SnSi11 [C2, #5] was studied in LDA, where its average volume per atom equals 20.6 Å³/atom.